Calculated properties

Ru grain boundary on (10-11) with interstitial hole 3 occupied by F; PET-MAD (a learned potential); segregation energy normalized by the number of defects: -1.04 eV; excess volume Vex: 0.845 Å
substitutional Al on Si site 3 of plane 2, with 4 Si nearest neighbors, in sample 1 of an amorphous Ti0.33Si0.67 contact to Si; a tunnelling model on r2SCAN (VASP, relaxed); log₁₀ of the contact resistance-area product in Ω·cm²: -9.14
B hopping along Si²⁺-N(for O)-C(for Si⁴⁺) at a Si(001)/SiO2 interface, model B (across 20: Si-O-Si 149°); PET-MAD (a learned potential); energy difference for the hop (final minus initial): -0.704 eV; energy barrier for the hop: 0 eV
Mo Σ3(111) GB with interstitial O at site 1; LDA (SIESTA, unrelaxed, basis: double-ζ polarised, transmission mesh ang: 130); specific resistance γR: 0.7736 fΩ m²
O/Pt(111) system at an applied strain of +2%; BEEF-vdW (VASP, free layers: 2, k points: 12, layers: 4); adsorption energy of atomic oxygen at 1/4 monolayer coverage: -1.12 eV; differential adsorption energy of oxygen on going from 1/4 to 1/2 monolayer: -0.675 eV; adsorption energy of oxygen on increasing the coverage from 1/2 to 1 ML: 0.303 eV; ΔΦ at 1/4 ML: 0.19 eV
Se for Ge in the film (site 11, with 4 Ti as neighbours) at a contact of amorphous Ti0.50(Si,Ge)0.50 on Si0.5Ge0.5, wide sample 9; r2SCAN (VASP, relaxed); E_seg relative to the bulk: -2.98 eV; change in electron Schottky barrier height: 0.000914 eV; volume change on adding the dopant: 1.77 Å3
Σ5 twist (100) grain boundary in Co, second form, with B in hole 1 and B in hole 2 and B in hole 3; PET-OMATPES (a learned potential); segregation energy normalized by the number of defects: -2.14 eV; γGB: -1.72 J/m²; excess volume Vex: 0.603 Å
oxygen chemisorbed on a one-atom-thick lithium overlayer on palladium on the (111) face of aluminum at +2 percent strain; PET-MAD (a learned potential); adsorption energy of atomic oxygen at 1/4 monolayer coverage: -4.75 eV; differential adsorption energy of oxygen on going from 1/4 to 1/2 monolayer: -3.66 eV; adsorption energy of oxygen on increasing the coverage from 1/2 to 1 ML: -2.27 eV; perpendicular stretch frequency ν⊥ of O adatoms at 1/4 ML: 264 cm^-1
a Σ5(210) grain boundary in Ir with P in hole 1; PET-MAD (a learned potential); segregation energy normalized by the number of defects: -1.59 eV; γGB: -0.136 J/m²; excess volume Vex: 0.827 Å
Si jump along O-Si⁴⁺-O around site 18 (Si-O-Si bond angles of 144° and 154°) in Si(001)/SiO2 interface model A strained by +0.7%; HSE06 (VASP, on relaxed structures); ΔEf referenced to the same atom in the Si crystal: 2.84 eV; energy barrier for the hop: 2.02 eV
C hopping along Si⁰-Si²⁺-O at a Si(001)/SiO2 interface, model A (entry 55: Si-Si 2.37 Å, Si-O-Si 148°) at -6.0% strain; PET-MAD (a learned potential); energy difference for the hop (final minus initial): 1.87 eV; energy barrier for the hop: 3.13 eV
substitutional Sb on Si site 3 of plane 3, with 4 Si nearest neighbors, in sample 4 of an amorphous Ni0.50Si0.50 contact to Si; a tunnelling model on r2SCAN (our DFT code, on VASP's structure); log₁₀ of the contact resistance-area product in Ω·cm²: -9.39
rubidium jump from O-site NH via Si⁴⁺ to O, around site 116 (Si-O-Si bond angles 154° and 141°) in model A of the amorphous SiO2 network; PET-MAD (a learned potential); energy difference for the hop (final minus initial): 0.623 eV; energy barrier for the hop: 2.87 eV
Σ13(510) W grain boundary with P at interstitial site 1 and a vacancy at the spacious site; PET-MAD (a learned potential); segregation energy normalized by the number of defects: -2.30 eV; excess volume Vex: 1.16 Å
Sb substituting for Si on the film side of the interface between Si and amorphous Ti0.33Si0.67 (sample 4, site 13, coordinated by 5 Ti and 4 Si); DFT-r2SCAN; volume change on adding the dopant: 9.04 Å3; residual energy after dopant removal: 0.0011 eV; residual volume change after dopant removal (absolute value): 0.11 Å3
O-decorated Ru (10-12) grain boundary (interstitial site 1 + tight substitutional site); PET-MAD (a learned potential); segregation energy normalized by the number of defects: -1.42 eV; γGB: -1.91 J/m²; excess volume Vex: 0.905 Å